r²SCAN on HSE06 geometries gives the V_Si defect in c-Si (charge +1, spin 1/2, about D2d symmetry, nucleus: Si with 4 Si at 2.35 to 2.41 Å, 3.95 Å from the atom with the most spin, mean of 4 alike) (remark: the ground state is unsure; may not be the lowest state of this charge; not fully relaxed; not the lowest state that a search found; the isotropic part lacks core polarization) a ²⁹Si a_iso of -5.78 MHz and an anisotropic part b of the silicon-29 hyperfine interaction (where A∥ = a + 2b) of -1.03 MHz.